r2SCAN+rVV10 gives the reaction [C4H10N]* + HfCl4 → Cl* + [C4H10N]HfCl3 at a full inhibitor layer of butylamine (bound by BuNH2 + OH* → C4H10N* + H2O; 4.2 per nm²), less one molecule per cell, on amorphous HfO₂ with 6.7 OH per 100 Å² of surface (1.19 nm² cell) (remark: not checked against measurements; from a constrained structure, not a true saddle; one patch of a glass that a learned potential made; the constraint may raise the top; the products lie above the transition state) an ETS relative to the separated reactants of -0.99 eV.
r2SCAN+rVV10 predicts that the reaction [C2H5O]* + Ru(EtCp)2 → EtCp* + [C2H5O]Ru(EtCp) (Ru(EtCp)2 = bis(ethylcyclopentadienyl)ruthenium) at a full inhibitor layer of ethanol (bound by EtOH + OH* → C2H5O* + H2O; 5.4 per nm²), less one molecule per cell, on amorphous Al₂O₃ with 7.2 OH per 100 Å² of surface (1.11 nm² cell) (remark: not checked against measurements; a higher saddle may lie on the way; from a constrained structure, not a true saddle; one patch of a glass that a learned potential made; the products lie above the transition state; the slab has a lower form) has an ETS relative to the separated reactants of 3.45 eV.
HSE06-D3(BJ)//r2SCAN+rVV10 predicts that the reaction O-H* + Hf(NMe2)4 → O-Hf(NMe2)3* + HNMe2 (Hf(NMe2)4 = tetrakis(dimethylamido)hafnium) at a full inhibitor layer of aniline (bound by aniline + OH* → C6H6N* + H2O; 4.2 per nm²) on Cu2O(100) with 5.6 bridging OH per nm² (a model of copper's native oxide) (1.43 nm² cell) (remark: not checked against measurements; from a constrained structure, not a true saddle) has an ETS relative to the separated reactants of 4.03 eV and a ΔE‡ (from the adsorbed state) of 4.78 eV.
optB88-vdW//r2SCAN+rVV10 predicts that the reaction [C2H3O2]* + Hf(OiPr)4 → OiPr* + [C2H3O2]Hf(OiPr)3 (Hf(OiPr)4 = tetraisopropoxohafnium) at a full inhibitor layer of acetic acid (bound by AcOH + NH2* → C2H3O2* + NH3; 4.3 per nm²) on amorphous Si3N4 with 4.3 NH2 and 4.3 NH per nm² (1.16 nm² cell) (remark: not checked against measurements; its edge-sharing tetrahedra may be unusually reactive; one patch of a glass that a learned potential made; the slab has a lower form) has an ETS relative to the separated reactants of 1.15 eV, a ΔE_rxn (separated reactants → adsorbed products) of -0.43 eV and a ΔE_rxn (separated reactants → separated products) of -0.41 eV.